{"compound": "aqueous oxidation of the Si-Sb bond of SiH2(OH)-SbH2 (a cluster model of antimony-doped silicon) by ClO⁻", "system": "3 further explicit waters, etchant at 1 mol/L, one-step oxidation", "method": "PBE0-D3(BJ)/SMD//B3LYP-D4", "remark": "this method missed its lab check; only the oxidant's O transfer was searched, and its Cl transfer may be much faster", "ΔG‡ at 25 °C (maximum rise in G from the reactants or any prior minimum) [kJ mol⁻¹]": 43.0, "log10 of the pseudo-first-order Eyring rate constant per bond in s⁻¹ at 25 °C and 1 mol/L etchant": 5.3}